Simulation summary

BLYP run on LaPdAuGe2, (100)-oriented film, ~9 Å thick, indexed on the ordered crystal's axes finished: density of states within about 0.2 eV of the Fermi level = 0.650 states/eV per atom
PBEsol run on Mg5Sc4 (space group I4/mmm), (110) surface, 13.3 Å film finished: calculated band gap = 0.00 eV
HSE06 run on CsPbTlBr6 (space group P312, no. 149) finished: formation energy = -1.09 eV per atom
r2SCAN run on Ga6As3P2Sb (space group Cm) finished: volume = 23.0 Å³ per atom
r2SCAN run on In3Sn (space group I4/mmm, no. 139) finished: calculated band gap = 0.00 eV
r2SCAN+D3(BJ) run on Al3GaSn4Te4 (space group Pm, no. 6) finished: volume = 32.4 Å³ per atom
r2SCAN+D3(BJ)-ATM run on IrO3 (space group R-3c), (11-20) surface, 7.2 Å film finished: surface energy = 1.13 J/m²
HSE06 run on ZrInSb2 (space group Amm2, no. 38), In_Zr⁰ center, 24-atom simulation cell finished: density of states within about 0.4 eV of the Fermi level = 0.365 states/eV per atom